DFT results

We ran DFT-PBEsol on Pt5RhAg3 (space group Fmm2) and found that its speed of sound (longitudinal, polycrystalline) is 4.262 km/s, its aggregate shear-wave velocity V_S is 2.001 km/s and its θ_D^el is 270.0 K.

We ran PET-OMat-S (machine-learned potential) on ordered Hg0.5Zn0.5SnSb2 (space group I-4) and found that its ΔE_f is 0.00 eV per atom.

We ran r2SCAN+rVV10 on In substituting for Ir in IrNi3 (space group P4/mmm) (1 in 8) and found that its density of electronic states g(E) within roughly 0.4 eV on either side of the Fermi level is 1.155 states/eV per atom, its electron spin polarization in an energy window around E_F is -46.67 %, its cell spin magnetic moment is 21.97 μB and its max. atomic spin moment m_s is 0.890 μB.

We ran PET-OMat-S+D3(BJ) (machine-learned potential) on zinc on the silicon site (Zn_Si) in CdI2-type silicon(IV) sulfide (substitution level 1/9) and found that its substitutional energy is 2.40 eV.

When Ca2MgAsBi (space group Cmc21) is calculated with DFT (r2SCAN), the directionally averaged hole effective mass (harmonic mean) is 0.391 m_0.

When lanthanum on the tungsten site (La_W) in 2H-tungsten(IV) sulfide (space group P63/mmc) (substitution level 1/8) is calculated with r2SCAN+rVV10 (remark: doubtful: the moment doesn't fit the electron count, so bands are partly filled on this k-mesh), the cell spin magnetic moment is 2.875 μB and the max. atomic spin moment m_s is 0.427 μB.

We ran r2SCAN+rVV10 on SnPbLi2S2Se2 (space group C2) and found that its calculated largest spacing between adjacent energy levels near the Fermi level is 2.137 eV and its calculated E_gap (HOMO-LUMO) is 2.137 eV.

We ran hybrid DFT (HSE06) on the (11-20) face of Ni2PdCo3 (space group P-6m2) (7.6 Å thin film) (remark: doubtful: the run may have ended in a false, metastable or unconverged electronic or spin state) and found that its vacuum work function is 4.21 eV.

We ran DFT (r2SCAN) on the neutral oxygen vacancy (V_O) in La4Ba2Sb3O2 (space group I4/mmm) (supercell size: 33 atoms) and found that its density of electronic states g(E) within roughly 0.4 eV on either side of the Fermi level is 0.501 states/eV per atom.

We ran DFT-PBEsol on Si substituting for P (site 3 of 4) in In2PAs (space group P3m1) (1 in 12) and found that its substitutional energy is 1.53 eV.

We ran DFT-PBEsol on the (001) surface of Ag4Al7 (space group C2/m) (13.1 Å film) and found that its density of electronic states g(E) within roughly 0.2 eV on either side of the Fermi level is 0.359 states/eV per atom.

When the (001) face of La4CaN4 (space group I4/m) (10.5 Å thin film) is calculated with DFT-PBEsol, the vacuum work function is 2.17 eV.

When a thin (100)-oriented layer of Cu2YSi2 (~8 Å thick) is calculated with OFR2, the vacuum work function is 4.14 eV.

We ran hybrid DFT (HSE06) on the (100) surface of SiSn (space group C2) (8.5 Å film, hydrogen-capped) and found that its calculated min. direct gap is 2.352 eV.

When a thin (100)-oriented layer of Zn3Pt (around 8 angstroms thick, outermost platinum swapped out for palladium) is calculated with rev-vdW-DF2, the calculated band gap is 0.00 eV.

We ran MACE-MPA-0 (machine-learned potential) on Al15Ag2NiTi3 (space group Cm) and found that its Voigt–Reuss–Hill shear modulus is 32.43 GPa, its Young's modulus (Voigt–Reuss–Hill average) is 87.08 GPa, its maximum zone-centre phonon frequency ω_max of the modelled cell is 299.7 cm^-1, its mixing enthalpy with respect to R3m TiNiAl5 and R3m TiAgAl5 is 12.28 meV per atom, its Poisson's ratio (Voigt–Reuss–Hill average) is 0.343 and its speed of sound (longitudinal, polycrystalline) is 5.803 km/s.

We ran hybrid DFT (HSE06) on B substituting for C (next to 5 Al) in Al4Zr2C5 (space group R-3m) (1 in 15) and found that its density of electronic states g(E) within roughly 0.4 eV on either side of the Fermi level is 0.165 states/eV per atom.

When zinc-blende beryllium polonide is calculated with HISS+SOC, the calculated band gap is 1.54 eV.

When the (100) face of AuZr2C (space group Cmcm) (6.5 Å thin film) is calculated with DFT-PBEsol, the surface formation energy is 2.27 J/m^2.

When the neutral germanium vacancy (V_Ge) (next to 2 Si and 2 Sn) in ordered Sn0.1Ge0.2Si0.7 (space group Imm2) (50-atom cell, μ_i = μ_i(pure element)) is calculated with hybrid DFT (HSE06) (remark: doubtful: it includes the strain energy of another functional's geometry), the defect formation energy is 2.21 eV.

When antimony on the tellurium site (Sb_Te) (site 1 of 3) in ordered In2S0.5SeTe1.5 (space group Cm) (substitution level 1/9) is calculated with rVV10, the unit-cell edge length a is 7.249 Å, the unit-cell parameter b is 4.077 Å, the cell length c is 19.99 Å, the average bond length at the dopant site (6 nearest neighbors) is 3.142 Å and the per-atom volume change ΔV/V_0 is -2.142 %.

When the (100) surface of Rh3Pt (space group I4/mmm) (9.5 Å film) is calculated with vdW-DF-C09, the density of electronic states g(E) within roughly 0.2 eV on either side of the Fermi level is 1.799 states/eV per atom.

When the (11-20) face of Al2MoZr3N2 (space group P3m1) (6.4 Å thin film) is calculated with DFT (LDA), the vacuum work function is 3.45 eV.

We ran DD-r2SCANH on tin on the silicon site (Sn_Si) in bridgmanite (magnesium metasilicate) (25% Sn-doped) and found that its calculated largest spacing between adjacent energy levels near the Fermi level is 8.084 eV and its calculated E_gap (HOMO-LUMO) is 8.084 eV. Measurements on undoped MgSiO3 (enstatite, Pbca) find a band gap of 8.8 eV (300 K, normal-incidence specular reflectance).

We ran optB88-vdW on orthorhombic dibarium silicate (remark: doubtful: it includes the strain energy of another functional's geometry) and found that its ΔE_f is -3.34 eV per atom. In experiments on it, the formation enthalpy is -2287.8 kJ/mol (298 K).

We ran DFT (r2SCAN) on the (100) surface of Co5Cu2 (space group Immm) (3.7 Å film) and found that its surface formation energy is 2.34 J/m^2.

We ran r2SCAN+rVV10 on the neutral sulfur vacancy (V_S) (site 1 of 2) in Sb6S2Se4Te3 (space group P1) (30-atom cell, μ_i = μ_i(pure element)) (remark: doubtful: it includes the strain energy of another functional's geometry) and found that its defect formation energy is 1.71 eV.

We ran hybrid DFT (HSE06) on AgMg3Ba4 (space group P4/mmm) and found that its density of electronic states g(E) within roughly 0.4 eV on either side of the Fermi level is 0.825 states/eV per atom.

We ran DFT (r2SCAN) on the (11-20) face of Hf2Mg3 (space group R-3m) (9.5 Å thin film) and found that its surface formation energy is 1.36 J/m^2.

When PbSbO2I (space group Cmcm) is calculated with r2SCAN+rVV10, the volume per atom is 21.6 Å^3/atom.

We ran r2SCAN+SOC on the (110) face of Au8Ir (space group I4/mmm) (12.2 Å thin film) and found that its vacuum work function is 5.14 eV.

We ran DFT (LDA) on the (101) face of PtMg2 (space group I4/mcm) (10.5 Å thin film) and found that its vacuum work function is 4.03 eV.